crystal, symmetry, system, theory, remark, result
trigonal Cu2Al3, P-3m1, "suspended (11-20)-oriented film, 1.23 nm in thickness,, number of atomic layers N = 6", r²SCAN, this method missed its lab check on elements' work functions, workfunction ϕ 4.56 eV
initially clean Ag(111) after adsorption of 6.9 O atoms per nm², -, 0.86 nm² supercell, r²SCAN+rVV10, "a rebuilt layer, which a real surface needn't reach; this method missed its lab check on level shifts", vacuum level relative to the Fermi level 4.99 eV; Δφ vs. the unmodified surface 0.48 eV
tetragonal tantalum arsenide, I41md, "unsupported nanowire of diameter 1.86 nm with its axis along [100], made, 54 atoms per unit cell, composition Ta27As27", RPBE on rescaled r²SCAN geometries, this method missed its lab check on elements' work functions; partly reconstructed from the ideal cut, workfunction ϕ 4.05 eV
adlayer of cod on Al/Cu-terminated θ-CuAl2(101), -, "1.88 nm² cell, cod: 1,5-cyclooctadiene", rev-vdW-DF2, "the surface itself rearranges; a forced packing, past saturation", Φ at 3.7 adsorbates per nm² 4.07 eV; average net Bader charge on each adsorbate at 3.7 nm^-2 -0.97 e
initially clean Pd(100) after adsorption of 19.8 Cl atoms per nm², -, 1.21 nm² supercell, r²SCAN+rVV10, "a rebuilt layer, which a real surface needn't reach; its electronic state is in doubt; r2SCAN+rVV10's magnetism here may be an artefact; this method missed its lab check on level shifts", vacuum level relative to the Fermi level 6.09 eV; Δφ vs. the unmodified surface 0.96 eV
cubic copper, Fm-3m, "suspended (100)-oriented film, 1.07 nm in thickness,, 6 atomic layers thick, top surface covered by an ordered nitrogen overlayer at 7.8 atoms nm⁻²", r²SCAN, this method missed its lab check on elements' work functions; the adsorbed layer is unstable against desorbing as molecules, mean work function φ (upper and lower surfaces) 4.65 eV
orthorhombic dinickel silicide, Pnma, "unsupported nanowire of diameter 0.81 nm with its axis along [100], made, 24 atoms per unit cell, composition Ni16Si8", r²SCAN, this method missed its lab check on elements' work functions; partly reconstructed from the ideal cut, workfunction ϕ 4.82 eV
Mo3Si, Pm-3n, "free-standing 0.92 nm thick (100) film, 7 atomic layers, both faces Mo/Si-terminated", PBEsol on rescaled r²SCAN geometries, this method missed its lab check on elements' work functions, workfunction ϕ 4.70 eV